First-principles data

La8RhIr5 (I-4) by r2SCAN → d_NN(La–Ir) 2.86 Å, d_NN(La–Rh) 2.87 Å
NbTe2I2 (C2/m) by r²SCAN+rVV10 → distance between nearest tellurium atoms 2.65 Å, d_NN(Nb–Te) 2.82 Å, d_NN(Nb–I) 3.00 Å
Cs3Tm3PuS8 (R-3m) by r²SCAN+rVV10 → d_NN(Pu–S) 2.70 Å, d_NN(Tm–S) 2.71 Å, d_NN(Cs–S) 3.47 Å
MgHfZrCu (P4mm) by r2SCAN → d_NN(Mg–Cu) 2.76 Å, d_NN(Hf–Cu) 2.78 Å, d_NN(Hf–Zr) 3.09 Å
PbCd2Br6 (C2/m) by r²SCAN+rVV10 → d_NN(Cd–Br) 2.77 Å, d_NN(Pb–Br) 3.01 Å
CaCuF4 (Cmc21) by r2SCAN → d_NN(Cu–F) 1.89 Å, d_NN(Ca–F) 2.29 Å
Na3LaNd2S6 (C2/m) by r²SCAN+rVV10 → d_NN(Nd–S) 2.84 Å, d_NN(La–S) 2.88 Å, d_NN(Na–S) 2.92 Å
Sc6Ir5Ag (Immm) by r2SCAN → d_NN(Sc–Ir) 2.77 Å, d_NN(Sc–Ag) 2.83 Å
SrScTiPt2 (I-4m2) by r2SCAN → d_NN(Sc–Pt) 2.64 Å, d_NN(Ti–Pt) 2.64 Å, d_NN(Sr–Pt) 3.44 Å
La2Ta2O7F2 (C2/m) by r2SCAN → d_NN(Ta–O) 1.90 Å, d_NN(La–O) 2.40 Å, d_NN(La–F) 2.49 Å
Sc2HfAgN (P4/mmm) by r2SCAN → d_NN(Sc–N) 2.20 Å, d_NN(Hf–N) 2.21 Å, d_NN(Hf–Ag) 3.11 Å
Fr2NaLuBr6 (Fm-3m) by r²SCAN+rVV10 → d_NN(Lu–Br) 2.72 Å, d_NN(Na–Br) 2.86 Å, d_NN(Fr–Br) 3.95 Å
Mg2AgGe2 (P4/mbm) by r2SCAN → distance between nearest germanium atoms 2.49 Å, d_NN(Ag–Ge) 2.72 Å, d_NN(Mg–Ge) 2.78 Å
TbTmCF2 (P3m1) by r2SCAN → d_NN(Tm–F) 2.33 Å, d_NN(Tb–F) 2.40 Å, d_NN(Tm–C) 2.49 Å
Sr2MgIr4Sb3 (P-4m2) by r2SCAN → d_NN(Ir–Sb) 2.60 Å, d_NN(Mg–Ir) 2.65 Å, d_NN(Sr–Ir) 3.35 Å
Cs2CuHgCl6 (I4/mmm) by r²SCAN+U+rVV10 → d_NN(Cu–Cl) 2.29 Å, d_NN(Hg–Cl) 2.37 Å, d_NN(Cs–Cl) 3.66 Å
LaCuTe2 (P21/c) by r²SCAN+rVV10 → d_NN(Cu–Te) 2.54 Å, d_NN(La–Te) 3.18 Å
YSc3Pd2 (Pmc21) by r2SCAN → d_NN(Sc–Pd) 2.66 Å, d_NN(Y–Pd) 2.79 Å
Cs2PbCeSe4 (P2/m) by r²SCAN+rVV10 → d_NN(Ce–Se) 2.83 Å, d_NN(Pb–Se) 3.07 Å, d_NN(Cs–Se) 3.52 Å
Mg6Ag10Ga (P-31m) by r2SCAN → d_NN(Mg–Ag) 2.74 Å, distance between nearest silver atoms 2.82 Å, d_NN(Mg–Ga) 2.98 Å
HfMoAs (P-62m) by r2SCAN → d_NN(Mo–As) 2.51 Å, d_NN(Hf–As) 2.78 Å
Sr2Pt3ZnSn4 (P-4m2) by r2SCAN → d_NN(Pt–Sn) 2.66 Å, d_NN(Zn–Sn) 2.72 Å, d_NN(Sr–Sn) 3.49 Å
NiRh5S8 (F-43m) by r2SCAN → d_NN(Ni–S) 2.19 Å, d_NN(Rh–S) 2.25 Å
CaCoNiB2 (I-4m2) by r2SCAN → d_NN(Co–B) 1.97 Å, d_NN(Ni–B) 1.97 Å, d_NN(Ca–B) 2.94 Å